2H-SnS2 (P-3m1) (-2.4% biaxial strain in the (0001) plane) was studied in revPBE+D3(BJ), where its calculated E_gap equals 1.07 eV. Experiment gives unstrained SnS2 (P-3m1) a band gap of 2.2 eV (298 K, direct).
Within GGA-PBE, Re₂ZrHfSi₂ (Amm2, orthorhombic) (ε = -2.25% along [100], all other strain components zero) is found to have a calculated E_gap of 0.00 eV.
Co₂Mo (Fd3̄m, cubic) (with the lattice vectors of NbCo₂) was studied in LDA, where its calculated E_gap equals 0.00 eV.
Sn2S3Se (P3m1) was studied in HSE06@PBE, where its calculated E_gap equals 1.44 eV.